Ag<sub>3</sub>Sc<sub>3</sub>Te<sub>4</sub>Se<sub>2</sub> in C2/m by PBE0 (remark: doubtful: it includes the strain energy of another functional's geometry) → mixing energy relative to ScAgTe<sub>2</sub> and ScAgSe<sub>2</sub> in the P-3m1 structure 5.562 meV/atom